Within rev-vdW-DF2, a (10-10) slab of Ga1 Hf2 N1 (space group No. 194) (slab thickness = 8.3 Å) (remark: doubtful: it includes the strain energy of another functional's geometry) is found to have a surface energy γ of 2.55 J m-2.
Within r²SCAN, a (110) slab of In1 Zn1 Zr4 (space group No. 12) (slab thickness = 14.5 Å) is found to have a surface energy γ of 1.57 J m-2.
Within DFT-LDA, a (101) slab of Cu1 Nb2 (space group No. 140) (slab thickness = 9.5 Å) (remark: doubtful: it includes the strain energy of another functional's geometry) is found to have a surface energy γ of 2.65 J m-2.
Within GGA-PBEsol, a (001) slab of C1 Co1 La1 (space group No. 14) (slab thickness = 11.1 Å) is found to have a surface energy γ of 1.50 J m-2.
Within HISS, a (100) slab of As3 Br1 Hg2 (space group No. 15) (slab thickness = 8.0 Å) (remark: doubtful: it includes the strain energy of another functional's geometry) is found to have a surface energy γ of 0.29 J m-2.
Within r2SCAN+rVV10, the (001) surface of LuNiAl2 (space group Cmcm) (13.5 Å film) is found to have a surface energy γ of 2.17 J m-2.
The (110) surface of MgRuNiAl (space group F-43m) (12.6 Å film) was studied in GGA-PBEsol, where its surface energy γ equals 2.02 J m-2.
Within HSE, a (11-20) slab of As2 Ga5 N2 Sb1 (space group No. 160) (slab thickness = 7.4 Å) (remark: doubtful: it includes the strain energy of another functional's geometry) is found to have a surface energy γ of -0.17 J m-2.
Within GGA-PBEsol, the (110) surface of Mg2HfZn3 (space group P4/mmm) (8.9 Å film) is found to have a surface energy γ of 1.16 J m-2.
A (100) slab of Ir1 Nb2 Si2 (space group No. 127) (slab thickness = 12.2 Å) was studied in GGA-PBEsol, where its surface energy γ equals 2.65 J m-2.
A (111) slab of Al2 O1 Y6 (space group No. 225) (slab thickness = 16.4 Å) was studied in HISS (remark: doubtful: it includes the strain energy of another functional's geometry), where its surface energy γ equals 1.08 J m-2.
The (100) surface of VNi2Ga (space group I4/mmm) (3.9 Å film) was studied in HSE (remark: doubtful: it includes the strain energy of another functional's geometry), where its surface energy γ equals 1.99 J m-2.
A (101) slab of Au3 Ca1 Y2 (space group No. 123) (slab thickness = 10.1 Å) was studied in PET-OMat-S (machine-learned potential), where its surface energy γ equals 0.95 J m-2.
A (10-10) slab of Ag5 Al1 (space group No. 189) (slab thickness = 8.6 Å) was studied in r²SCAN, where its surface energy γ equals 1.08 J m-2.
A (001) slab of Ge1 Mg2 O8 Si2 (space group No. 12) (slab thickness = 7.6 Å) was studied in r²SCAN, where its surface energy γ equals 1.63 J m-2.
A (001) slab of Cu1 F3 Na1 (space group No. 62) (slab thickness = 8.1 Å) was studied in r²SCAN (remark: doubtful: the cells may differ in a second way, such as a distortion that only some of them made, so their differences needn't come from the stated change), where its surface energy γ equals 0.41 J m-2.